formula; space group; system; functional; remark; result
interstitial H near the interface of nitrided SiO2 on Si(110); -; Δz = 9.4 Å into Si from interface 1, 2 Si bonded in the +1 state, 1 Si in the -1 state; r2SCAN; "one site in one model; a metastable level in HSE06; its depth differs with its charge; the same calculation in HSE06 missed its lab check"; transition level above valence band of Si (0/-1) 0.55 eV
iridium; No. 225; kink on the close-packed B-type step (triangular microfacet) on the (111) surface, non-reconstructed (17 19 9) vicinal model, 12.2 Å between kinks, 7.8 Å terraces; RPBE on rescaled PBEsol geometries; "the same calculation in r2SCAN+rVV10 missed its lab check; not converged with the slab's thickness or the k-mesh"; "kink formation energy 308 meV; mean distance between thermal kinks (estimated at 25 °C for independent kinks) 22000 nm; mean distance between thermal kinks (estimated at 200 °C for independent kinks) 260 nm; mean distance between thermal kinks (estimated at 400 °C for independent kinks) 28 nm"
α-cristobalite SiO2(101) with 4.9 single silanols per nm²; -; band of the O-H stretch of hydrogen-bonded OH bonded to Si (one mode per cell) at the reacting site before the step O-MoOCl3* + H → O-MoOCl2* + HCl (earlier: MoOCl4 binds at O-H and loses Cl as HCl), 1.6 nm² cell; PBEsol; not checked against measurements; infrared intensity (per cell, field normal to the surface) 190 km/mol
molybdenum; No. 229; F randomly substituted for Mo, 3.0 defects per 100 lattice sites; PBEsol; many defects may have changed form on relaxing; "root-mean-square displacement of the atoms from their lattice sites 0.18 Å; largest principal strain against the perfect crystal at equal volume (in any cell, uncertain by up to 2 points) 0.1 %"
P42/nmc-phase ZrO2 whose cation sites are 12.5% Sc and whose O sites are 3.12% vacant, the vacancies compensating the dopant; -; in-plane lattice fixed to the polar phase's (001) plane at 0% biaxial strain, most stable orientation of this phase, one Zr28Sc4O62 special quasirandom structure; HSE06 on r2SCAN+rVV10 geometries; the same calculation in r2SCAN+rVV10 missed its lab check; energy relative to the polar Pca21 film -0.3 meV per formula unit
reaction Pt(CH3)3Cp(g) + CH3CH2I(g) + 2 H2(g) → Pt(s) + CpH(g) + C2H4(g) + 3 CH4(g) + HI(g); -; -; ωB97M-V with measured sublimation enthalpies; this method missed its lab check; reaction enthalpy at 298 K -2.85 eV
monoclinic HfO2(-111) hydroxylated to 2.3 terminal OH/nm² and 2.3 bridging OH/nm²; -; reaction O-H* + NbF5 → O-NbF4* + HF (first ligand exchange), calculated in a cell of 1.31 square nanometers; r2SCAN+rVV10; -; "highest occupied level of the slab (after the step, with any gaseous product gone, relative to vacuum) -7.57 eV; lowest unoccupied level of the slab (after the step, with any gaseous product gone, relative to vacuum) -3.70 eV; change in the cell's outward dipole (after the step, with any gaseous product gone, from the surface before the step) -0.39 e Å"
diffusion of P along the (20-21)[1-210] symmetric tilt GB in hcp Ru; -; -; RPBE; the same calculation in r2SCAN missed its lab check; "activation energy including any defect formation (along [1-210]) 2.36 eV; activation energy including any defect formation (along [10-1-4]) 3.90 eV; activation energy in the easiest direction minus the bulk's -0.99 eV; activation energy in the easiest direction minus the bulk's, plus the segregation energy -2.27 eV"
RuH(PF3)4(a) → Ru(PF3)4(a) + H(a) on RuAl(110)-Al/Ru; -; -; harmonic transition-state theory on rev-vdW-DF2; "this method missed its lab check on barriers; the barrier may be too low, as DFT didn't follow the whole path"; "log10 of the forward rate constant in s⁻¹ (200 °C) 10.6; log10 of the forward rate constant in s⁻¹ (300 °C) 11.0; log10 of the forward rate constant in s⁻¹ (400 °C) 11.3; log10 of the backward rate constant in s⁻¹ (300 °C, per site at unit coverages) 6.9"
near-interface Ge dangling bond backed by three Ge, HfO2 on Ge(001); -; 0.7 Å into the Ge from interface 2, the lower (001) face of Ge against HfO2, total charge 0, reaction: Ge-H + H2O → Ge-OH + H2; r2SCAN + harmonic transition-state theory; "one path at one site in one model; may include a change elsewhere in the stack; only H's modes are counted; no tunnelling; not checked against measurements"; "kinetic isotope effect on the forward rate, hydrogen over deuterium (at 125 °C) 4.2; kinetic isotope effect on the forward rate, hydrogen over deuterium (at 400 °C) 2.5; kinetic isotope effect on the reverse rate, hydrogen over deuterium (at 125 °C) 2.0; kinetic isotope effect on the reverse rate, hydrogen over deuterium (at 400 °C) 1.9"
β-gallium sesquioxide; -; Mo-for-Ga substitution, Ga site with 6 O ligands, mean bond length 2.00 Å, net spin moment 0 μB when the charge is +3 and 1 μB when it is +2, metastable geometry at charge +3; DD-r2SCAN; "from an extrapolated curve; such barriers missed their lab check, and real ones can be far lower"; classical capture barrier from the configuration-coordinate curves (electron capture at charge +3) 1.69 eV
Si-terminated TaSi2(10-12) with 5.9 Si per nm² preadsorbed plus adsorbed atomic H; -; 1.53 nm² of surface per periodic cell; RPBE//rev-vdW-DF2; "the same calculation in rev-vdW-DF2 missed its lab check on clean surfaces; the search may have missed a lower arrangement of the layer"; "formation energy (against H2(g)) -0.25 eV; change in adsorption energy from the clean surface (positive if weaker) -0.03 eV"